{"compound": "tetragonal SrPdAl3", "space_group": "I4mm", "method": "PBEsol", "remark": "without LO-TO splitting", "top zone-centre optical mode [cm^-1]": 312}
{"compound": "Cs2TlInO4", "space_group": "P2/m", "method": "HSE06", "theoretical VBM–CBM gap [eV]": 2.49}
{"compound": "tetragonal RhNiP", "space_group": "P4/nmm", "method": "revTPSS", "near-Fermi-level density of states (DOS, window half-width ≈ 0.2 eV) [states/eV per atom]": 0.129}
{"compound": "rhombohedral Mg2Pb3S5", "space_group": "R-3m", "system": "-2% uniaxial strain along [1-100]", "method": "HSE06", "cell volume per atom [Å³ per atom]": 22.7}
{"compound": "trigonal SnZnS2", "space_group": "P-3m1", "method": "PBEsol", "remark": "without LO-TO splitting", "top zone-centre optical mode [cm^-1]": 248}
{"compound": "ZrO2", "space_group": "Pca21", "method": "r2SCAN+D3(BJ)-ATM", "remark": "doubtful: it includes the strain energy of another functional's geometry", "E_f [eV atom⁻¹]": -3.76, "experiment": "ZrO2 (baddeleyite, P21/c): formation enthalpy -1100.6 kJ/mol (298 K)"}
{"compound": "cubic RbRaF6", "space_group": "Pm-3", "system": "+2% uniaxial strain along [001]", "method": "PBEsol", "lowest ω_opt(Γ) (< 0 if imaginary) [cm^-1]": 64.89}
{"compound": "Lu2O2HF", "space_group": "R3m", "method": "OFR2", "theoretical VBM–CBM gap [eV]": 4.14}
{"compound": "monoclinic TiV", "space_group": "P2_1/m", "method": "r2SCAN", "cell volume per atom [Å³ per atom]": 15.2}
{"compound": "tetragonal Nb7Au", "space_group": "P4/mmm", "system": "at 8 GPa", "method": "r2SCAN", "lowest ω_opt(Γ) (< 0 if imaginary) [cm^-1]": 99.16}
{"compound": "V4NiPd", "space_group": "Cmmm", "system": "-3% biaxial strain in the (001) plane", "method": "HSE06", "lowest ω_opt(Γ) (< 0 if imaginary) [cm^-1]": 105.0}
{"compound": "rhombohedral zinc metasilicate", "space_group": "R3c", "method": "HSE06", "theoretical minimum direct energy gap [eV]": 5.848, "mh* (harmonic average over directions) [m₀]": 2.075, "G_Hill [GPa]": 155.9, "Young's modulus (Voigt–Reuss–Hill average) [GPa]": 390.6, "elastic modulus C11 [GPa]": 543.4, "elastic modulus C12 [GPa]": 203.2}
{"compound": "rhombohedral Ca2Zn3S4Te", "space_group": "R3m", "method": "PET-OMAD-S (machine-learned potential)", "lowest ω_opt(Γ) (< 0 if imaginary) [cm^-1]": -29.10}
{"compound": "MgZn2SeTe2", "space_group": "Imm2", "system": "+2.25% shear strain between [100] and [010]", "method": "PBEsol+D3(BJ)", "theoretical VBM–CBM gap [eV]": 1.45}
{"compound": "tetragonal Hf6Ga2C", "space_group": "P4/mmm", "method": "MACE-MPA-0 (machine-learned potential)", "remark": "without LO-TO splitting", "top zone-centre optical mode [cm^-1]": 362}
{"compound": "trigonal Mg2ZrN2", "space_group": "P-3m1", "system": "-2% uniaxial strain along [0001]", "method": "MN15-L", "theoretical VBM–CBM gap [eV]": 0.00}